Computed values

D019 WIr₃, (0001)-oriented surface, 8.8 Å film by PET-OMAD-S (machine-learned potential) -> surface energy per unit area 2.75 J m⁻²
potassium tetrafluoromanganate(III) (KMnF₄) (P2₁/c, #14), (0 1 0)-oriented surface, 3.8 Å film by BEEF-vdW (remark: doubtful: it includes the strain energy of another functional's geometry) -> surface energy per unit area 0.34 J m⁻²